Computed values

| Formula | Symmetry | System | Theory | Remark | Result |
|---|---|---|---|---|---|
| TiCu2Al2 | I4/mmm | - | SCAN+rVV10 | - | calculated bandgap 0.00 eV |
| RbAgSe | P4/nmm | - | PET-MAD-S 1.6 (machine-learned potential) | - | ΔHf -0.79 eV/atom |
| BaGa2O4 | P6322 | on the lattice of BaAl2O4 | PBEsol | - | calculated bandgap 3.11 eV |
| MoCu2Al | P4mm | - | PBEsol | - | bulk elastic modulus 178 GPa |
| BaSrCuO2Se | I4/mmm | - | r²SCAN+rVV10 | - | electronic DOS in a window of about ±0.4 eV centered on the Fermi energy 0.310 states/eV per atom; mixing energy relative to Ba2CuO2Se and Sr2CuO2Se in the P4/mmm structure 16.76 meV per atom |
| KCaAs | P4/nmm | - | PBEsol+D3(BJ) | - | volume 30.7 Å³ per atom |
| MoNi3 | Pm-3n | - | HSE06 | doubtful: it includes the strain energy of another functional's geometry | energy difference ΔE with respect to the I4/mmm phase -14.71 meV per atom |
| Al4AsSb3 | P3m1 | - | WC | - | calculated minimum vertical band gap 0.231 eV |